Simulation summary

surface-hydroxylated m-HfO₂(1̄11) (2.3 OH_t and 2.3 OH_br per nm²), surface O atom (bonded to H and Hf; accepting an H bond from O; level with the surface's top heavy atom; one of 3 alike) by r2SCAN ΔSCF on r2SCAN+rVV10 geometries (remark: its lab check passed, but had no case like this) -> O 1s core-electron binding energy (CEBE) relative to vacuum after calibration to a single measured line 535.96 eV, O 1s core-level shift with respect to the substrate line 0.75 eV, initial-state component of the O 1s binding energy shift with respect to the substrate line -0.38 eV, final-state contribution to the O 1s core-level shift relative to the substrate peak 1.13 eV
Si substituting for Mo at the asymmetric 60° grain boundary (-9 3 4)/(-5 -1 20) in C11b MoSi2, lowest arrangement found, 3.32 antisite atoms per nm² by r2SCAN + Landauer transport (remark: this method missed its lab check on pure metals' clean boundaries; a lower structure may exist; sensitive to the cell, as the crystal has few channels) -> specific resistance 28.4 fΩ m², electron reflection coefficient R (mean), (9̄ 3 4) side incidence 76.5 %, electron reflection coefficient R (mean), (5̄ 1̄ 20) side incidence 80.0 %, area-normalized Landauer conductance 0.02760 ×10¹⁵ S/m²